{"compound": "Si(110) covered with adsorbed Cl", "system": "band of the symmetric Si-Cl stretch of Cl bonded to Si (one mode per cell) at the reacting site after the step SiCl2(g) + Cl* → SiCl3* (at a surface Si atom), 1.3 nm² supercell", "method": "rev-vdW-DF2", "remark": "the product may have lower forms", "harmonic wavenumber [cm-1]": 481}
{"compound": "quartz (SiO2)", "space_group": "No. 154", "system": "C–Al complex (CO–AlSi), charge +3, C1 symmetry, local vibrational mode: the only one, mainly a stretch of O-C", "method": "HSE06 at r²SCAN's lattice", "remark": "its lab check passed, but had no case like this; the structure may be metastable in r2SCAN", "harmonic wavenumber [cm-1]": 2418}